Computed values

| formula | system | theory | S–H bond length of the H with the most positive partial charge [Å] | zero-point vibrational energy [kJ mol⁻¹] |
|---|---|---|---|---|
| aqueous HS⁻ | singlet; ligand, in any protonation state: sulfide | B3LYP-D4/C-PCM with no outer waters | 1.350 | 15.7 |